{"formula": "gas-phase ion-pair formation e⁻ + YCp2Br → YCpBr⁺ + Cp⁻ + e⁻", "xc": "ωB97M-V//ωB97X-D3(BJ)", "remark": "not checked against measurements", "E_th (thermochemical, 0 K) [eV]": 8.38}
{"formula": "TiTaN2", "sg": "I41/amd", "case": "Pd on N's site, an ordered alloy", "xc": "r²SCAN", "remark": "not checked against measurements", "solution energy of Pd relative to bulk Pd and N2 [eV]": 6.02}
{"formula": "the gas-phase oxygen transfer IrCl3 + N2O → IrOCl3 + N2", "xc": "transition-state theory with Eckart tunneling on PBE0-D3(BJ)//ωB97X-D3(BJ)", "remark": "the same calculation in ωB97M-V missed its lab check on rates; needs a change of spin, so may be far slower; strong spin-orbit coupling is left out; a far lower saddle may exist", "common logarithm of the limiting high-pressure second-order rate constant in cm³/(molecule·s) at 100 °C via the triplet pathway": -20.9, "common logarithm of the limiting high-pressure second-order rate constant in cm³/(molecule·s) at 200 °C via the triplet pathway": -19.3, "common logarithm of the limiting high-pressure second-order rate constant in cm³/(molecule·s) at 300 °C via the triplet pathway": -18.1, "common logarithm of the limiting high-pressure second-order rate constant in cm³/(molecule·s) at 400 °C via the triplet pathway": -17.3}
{"formula": "GaN(10-10), with one NH2 on each top Ga and one H on each top N", "case": "O atom (bonded to N and Ga of the surface; accepting an H bond from N) of reacted atomic O (turned into H2NO (with NH2 from the slab, on Ga)), coverage 1.01 per nm²", "xc": "PBEsol ΔSCF on r2SCAN+rVV10 geometries", "remark": "not checked against measurements; other products may be lower", "O 1s binding energy shift relative to O bonded to 2 H in gas-phase H2O [eV]": -4.07}
{"formula": "Br adsorbed on clean Ag(111), coverage 13.9 nm⁻²", "case": "A = 0.86 nm² per surface cell", "xc": "r2SCAN+rVV10", "remark": "a rebuilt layer, which a real surface needn't reach", "pre-modification mean Bader charge of surface Ag that becomes bonded to 1 added Br [e]": 0.01, "average Bader charge on surface Ag atoms with 1 added Br, after surface modification [e]": 0.11, "average initial length of the Ag–Ag back bonds left unbroken by the modification, for surface Ag atoms that bond to 1 added Br [Å]": 2.880, "mean interatomic distance along intact Ag–Ag back bonds in the modified surface, for surface Ag binding 1 added Br [Å]": 2.875}
{"formula": "ordered Hf0.5Zr0.5O2", "sg": "#7", "case": "tungsten-magnesium pair (W_Hf–Mg_Hf), ordered phase of the alloy, minimum-energy defect configuration at each q", "xc": "r²SCAN", "remark": "the supercell may bias an open shell's anisotropy; not checked against measurements", "P_min (q = -2, E_F at VBM), lowest principal value of the elastic dipole tensor P_ij (P > 0 for expansion) [eV]": -4.6, "intermediate principal value of the force dipole tensor (elastic dipole, positive for dilation of the crystal) in the -2 charge state, E_F at the valence band top [eV]": 1.5, "maximum eigenvalue of the elastic dipole tensor P_ij for q = -2 and E_F = E_VBM (positive = expansive) [eV]": 2.7}
{"formula": "titanium nitride (TiN)", "sg": "#225", "case": "unsupported nanowire of diameter 1.26 nm with its axis along [111], made, 96 atoms per unit cell, composition Ti48N48", "xc": "r²SCAN", "remark": "this method missed its lab check on elements' work functions; magnetic here, unlike the bulk, perhaps spuriously", "WF [eV]": 3.34}
{"formula": "amorphous InGaZnO4 with 6.9 OH/nm²", "case": "band of the rock of CH3 bonded to C (mixed with the C-C stretch of CH3 bonded to C; the highest in wavenumber of 3 such; one mode per cell) at the reacting site before the step O-H* + O-SiH2(NHtBu)* → (O)2SiH2* + tBuNH2 (earlier: SiH2(NHtBu)2 binds at O-H and loses NHtBu as tBuNH2), A_cell = 1.2 nm²", "xc": "PBEsol", "remark": "such values missed their lab check in r2SCAN+rVV10; one small patch, and a learned potential made the glass", "ν̃_harm [cm-1]": 1181}
{"formula": "(110) surface of ZnF2 with one extra ZnF2 unit", "case": "reaction Zn(Me2amd)* + F* → ZnF(Me2amd)(g) (Me2amd = N,N'-dimethylacetamidinate) at the added Zn atom (originally bonded to 5 F), A = 1.65 nm² per surface cell", "xc": "rev-vdW-DF2//r2SCAN+rVV10", "remark": "not checked against measurements", "energy change on desorption of the etch product [eV]": 2.22}
{"formula": "Ge–Ge bond rupture on OH⁻ attack in aqueous medium (germanium represented by the cluster Ge(GeH3)(OH)2–GeH3)", "case": "etchant 1 mol dm⁻³, 1 additional explicit solvent water, associative mechanism", "xc": "ωB97M-V/SMD//B3LYP-D4", "remark": "this method missed its lab check; with so few waters the barrier may be far off; ωB97M-V's barriers for Ge and SiGe are far above those from measured etch rates", "effective activation Gibbs energy at 25 °C (maximum rise above the lowest preceding minimum, reactants included) [kJ/mol]": 57.2, "log10 of the pseudo-first-order Eyring rate constant per bond in s⁻¹ at 25 °C and 1 mol/L etchant": 2.8, "common logarithm of the per-bond second-order rate constant k_2 in L mol⁻¹ s⁻¹ (Eyring theory, 25 °C, infinite dilution)": 4.1}
{"formula": "initially clean amorphous Al2O3 after adsorption of 14.4 HCl/nm²", "case": "A = 1.11 nm² per surface cell", "xc": "rev-vdW-DF2//r2SCAN+rVV10", "remark": "a rebuilt layer, which a real surface needn't reach; one patch of a glass that a learned potential made", "ΔV_vac relative to the unmodified surface, referenced to the bulk-like potential in the slab interior [eV]": 1.57}
{"formula": "cobalt aluminide (CoAl)", "sg": "#221", "case": "randomly located oxygen interstitial defects (O_i), c = 6.1/100 per lattice site, FM starting guess", "xc": "r2SCAN on PBEsol geometries", "remark": "some moments ended antiparallel, which may not be the lowest order; the interstitials may not be on their most stable site; not fully relaxed; this functional tends to overestimate metals' moments", "mean absolute local magnetic moment [μB]": 0.19, "largest absolute magnetic moment on any atom [μB]": 1.20}
{"formula": "the reaction CCCHCHO* → CCCHCO* + H* on Rh(100)", "xc": "optB88-vdW//rev-vdW-DF2", "remark": "not checked against measurements", "reaction energy for separately adsorbed reactants and products [eV]": 0.06}
{"formula": "interstitial In near the interface of amorphous Al2O3 on amorphous InGaZn4O7", "case": "4.5 Å into the amorphous Al2O3 from interface 2, bonded to 6 O at charge +3, bonded to 1 Al + 1 O at charge +1", "xc": "HSE06", "remark": "one site in one model; one charge is only metastable; this method missed its lab check; includes rebonding", "ε_vert(+2→+3) − E_VBM(a-InGaZn4O7) [eV]": 1.15, "E(q = +3, geometry of q = +2) − E(q = +3, relaxed geometry) [eV]": 2.51, "mass-weighted atomic displacement on charge capture or emission, ΔQ (+3/+2) [amu^½ Å]": 10.2}
{"formula": "Zn_Ti in a-TiSi", "case": "averaged over the different sites", "xc": "PBEsol on r2SCAN geometries", "remark": "not checked against measurements; a learned potential made the glass; some hops end in hardly any well; only 2 sites gave a value; sites were chosen for an easy hop of the host's atom", "migration energy for exchange with a neighbouring Ti vacancy [eV]": 0.29}
{"formula": "Ba-doped monoclinic Hf0.5Zr0.5O2 (P21/c) with Ba on 3.12% of cation sites and charge-compensating vacancies on 1.56% of O sites", "case": "ε_xx = ε_yy = +1% referred to the polar phase's (001) plane, this phase's own lowest-energy orientation, one SQS realization, Zr16Hf15BaO63", "xc": "r²SCAN", "remark": "not checked against measurements", "energy above the polar Pca2_1 film [meV per formula unit]": -34.6}
{"formula": "tungstenite (tungsten disulfide)", "sg": "#194", "case": "hydrogen-vacancy pair (H_i–v_W), 2H polytype, at the measured lattice, charge -1, Cs symmetry, local vibrational mode: the highest of 3, mainly a stretch of S-H", "xc": "PBEsol", "remark": "the ground state's spin is unsure", "ν_harm [cm-1]": 2404}
{"formula": "amorphous indium gallium oxide with an atomic In:Ga ratio of 1:2", "case": "O atom (bonded to 2 In and 2 Ga at 1.92 to 2.27 Å), pristine, quenched model 5", "xc": "r²SCAN", "remark": "such values missed their lab check; a learned potential made the glass; the sign means little, as η is near 1", "electric quadrupole coupling constant C_Q of the O-17 nucleus [MHz]": 1.17, "electric-field-gradient (EFG) asymmetry η": 0.97}
{"formula": "bare W(110) surface", "case": "Ti atom (in ClTi; bonded to Cl, and to 4 W of the surface) of the adsorbed product of the step TiCl2* → TiCl* + Cl* (earlier: TiCl4 dissociates at its bond to Cl, then the fragment gives Cl to the face), areal coverage of 0.88 per square nanometer", "xc": "PBEsol ΔSCF on r2SCAN+rVV10 geometries", "remark": "not checked against measurements; the product may have lower forms; less sure for a transition metal in a compound", "Ti 2p3/2 BE shift from Ti with 4 bonded Cl neighbors in TiCl4 vapor (WF of the adsorbate-free surface added) [eV]": -5.77}
{"formula": "amorphous indium zinc oxide with an atomic In:Zn ratio of 5:1", "case": "O atom (bonded to 4 In; 3.35 Å from the defect) at an O vacancy (charge 0; the missing O was bonded to 3 In; nearest metals In at 1.8 Å, In at 1.9 Å, In at 2.2 Å, Zn at 3.4 Å and Zn at 3.5 Å)", "xc": "r²SCAN", "remark": "such values missed their lab check; a learned potential made the glass; it may ionize in a larger cell; includes a lasting rearrangement of the glass", "electric quadrupole coupling constant C_Q of the O-17 nucleus [MHz]": 3.01, "electric-field-gradient (EFG) asymmetry η": 0.26}
{"formula": "H_i near SiO2/4H-SiC on the polar (0001) and (0001̄) faces (model 3)", "case": "d = 3.1 Å into a-SiO2, interface 1 (4H-SiC Si face, (0001)), 1O bonded at charge +1, 1Si bonded at charge -1", "xc": "HSE06", "remark": "one site in one model; its depth differs with its charge", "total spin magnetization in charge state +1 [μB]": 0.00, "shortest bond length of the H atom, to O, charge state +1 [Å]": 0.975, "IAO partial charge on H (charge state +1) [e]": 0.43}
{"formula": "substitutional Te on the S sublattice next to an adjacent V_S in the same S sublayer of unsupported monolayer 2H-MoS2", "xc": "rev-vdW-DF2", "remark": "not checked against measurements", "charge-neutral formation energy, solid Te and α-S references [eV]": 3.91}
{"formula": "[Cd(C6H5O2)(H2O)4]⁺(aq)", "case": "distorted octahedral, singlet, ligand bound by 1 phenolic O and 1 phenolic OH, protonated at coordinated phenolic O; ligand, in any protonation state: catecholate", "xc": "B3LYP-D4/C-PCM with no outer waters", "bond distance d(O–H) for the H with the most positive atomic charge [Å]": 0.972, "zero-point energy [kJ/mol]": 506.1, "coordination number of Cd": 6}
{"formula": "dimerized Si(100) (2×1) with a monolayer of F, one on each dimer atom", "case": "reacted C2H4 (inserted into a surface Si-Si bond), areal coverage of 0.85 per square nanometer", "xc": "r2SCAN on r2SCAN+rVV10 geometries", "remark": "other products may be lower", "adsorbate-induced vacuum level shift relative to the adsorbate-free surface [eV]": -0.67}
{"formula": "Ce-doped polar orthorhombic HfO2 (Pca2₁) with Ce on 12.5% of cation sites", "case": "(001) thin film under -2% epitaxial strain, equal biaxial, one Hf28Ce4O64 SQS supercell, single-domain, Cartesian 1 along the longest lattice vector of the polar cell, 3 along +P with fluorite as the zero of polarization", "xc": "r2SCAN+rVV10", "remark": "not checked against measurements", "C44 [GPa]": 96, "C55 [GPa]": 97, "C66 [GPa]": 141}
{"formula": "Mg-doped monoclinic Hf0.5Zr0.5O2 (P21/c) with Mg on 6.25% of cation sites and charge-compensating vacancies on 3.12% of O sites", "case": "ε_xx = ε_yy = +2% referred to the polar phase's (111) plane, this phase's own lowest-energy orientation, one SQS realization, Hf15Zr15Mg2O62", "xc": "HSE06 on r2SCAN+rVV10 geometries", "remark": "not checked against measurements", "HOMO offset relative to the polar Pca2_1 film, with levels aligned at the anions [eV]": -0.12, "conduction band edge relative to that of the polar Pca21 film, with levels aligned at the anions [eV]": -0.24}
{"formula": "titanium substituting for aluminum near the interface of amorphous Al2O3 on amorphous InGa3Zn2O8", "case": "0.0 Å into the amorphous InGa3Zn2O8 from interface 1, at a site bonded to 5 O, Fermi level at the VBM of amorphous InGa3Zn2O8, against hcp Ti and fcc Al", "xc": "r²SCAN", "remark": "one site in one model; not checked against measurements", "formation energy (q = +1) [eV]": -2.10}
{"formula": "cyclo[CCHCH(O)CHCH]* + * → cyclo[CCCHCH(O)CH]* + H* over Ir(100)", "xc": "rev-vdW-DF2", "remark": "not checked against measurements", "reaction energy for separately adsorbed reactants and products [eV]": -0.09}
{"formula": "bare, unpassivated (-111) surface of the monoclinic polymorph of ZrO2", "case": "O atom (in C12H10Co2O6; bonded to C; one of 4 alike) of reacted dicobalt hexacarbonyl tert-butylacetylene (rearranged), areal coverage of 0.75 per square nanometer", "xc": "r2SCAN on r2SCAN+rVV10 geometries", "remark": "other products may be lower; less sure, as electrons probably drifted into a level that the hole pulls down", "Bader charge on core-ionised O, counting the hole's positive charge [e]": -0.69, "change in adsorbate Bader electron population from the ground state to the core-hole state (overestimates electron transfer)": 0.20}
{"formula": "α-cristobalite SiO2(101) with 2.4 OSiMe3 and 2.4 OH per nm²", "case": "etch step (*O)Si(CH3)3 + HF(g) + HF(g) → (*O)SiF(CH3)2 + CH4(g) + HF(g) (HF replacing CH3, with a second HF as the proton's relay), 1.63 nm² cell", "xc": "r2SCAN+rVV10", "remark": "not checked against measurements", "coadsorption energy of the two molecules before reaction (negative = bound) [eV]": -1.47, "energy of the separated products relative to the separated reactants [eV]": -1.79, "reaction energy from the separated reactants to the separated products, at the best site found [eV]": -2.02, "energy of the adsorbed product state with respect to the separated reactants [eV]": -2.29}
{"formula": "gas-phase reaction Al(CH3CH(CH3)O)(CH3)2 + HBr → Al(CH3CH(CH3)O)(CH3)Br + CH4", "xc": "CCSD(T)//ωB97X-D3(BJ)", "Δ_rH(298 K) [kJ/mol]": -169.2}
{"formula": "cuprous oxide (Cu2O)", "sg": "#224", "case": "interstitial nickel (Ni_i), in the lowest-energy configuration along its migration path", "xc": "PBEsol", "remark": "a rival form or path lies close; not checked against measurements", "relaxation volume at charge +1, Fermi level at the top of the valence band [Å^3]": 7.8, "ΔV_rel (q = +1, E_F = E_C) [Å^3]": 10.8}